r2SCAN run on Si(100)-(2×1) with OH- and H-capped dimer ends, the OH ends all on one side of the row, recoil ejection of Si from the surface, outward normal recoil of Si (4 Si-Si surface bonds, depth 3.26 Å below the top atom), cell area 1.18 nm², 0 K finished: mean length of its Si-Si bonds to the surface (before the kick) = 2.36 Å